First-principles data

With DFT (r2SCAN), we obtain for the recoil ejection of H from the surface of Si0.5Ge0.5(100)-(2×1), with one H on each dimer atom (kick 50° from the outward normal at a random open azimuth to the H atom, which has 1 H-Ge bond to the surface and is outermost, 1.22 nm² cell at 0 K) a pre-kick H-Ge surface-attachment bond length of 1.54 Å and a Bader partial charge on the recoil hydrogen atom before it is kicked of -0.28 e.